compound, symmetry, functional, remark, "orientationally averaged electronic relative permittivity εr,∞", polarization-averaged long-wavelength refractive index
BiTeS, P1, DFT (PBEsol), doubtful, 19.23, 4.385